Computed values

When the reaction O-GaMe2* + OH → O-GaMe(CH2)* + H2O (hydrogen abstraction by a radical; following O-H* + GaMe3 → O-GaMe2* + CH4; the grafted Ga is bonded to one O and one OH of the surface) on α-cristobalite SiO2(101) with a single-silanol density of 4.9 nm⁻² (1.63 nm² surface cell) is calculated with RPBE//r²SCAN+rVV10 (remark: not checked against measurements; no other adsorption site was searched), the reactant Ead (negative for exothermic adsorption) is -0.28 eV.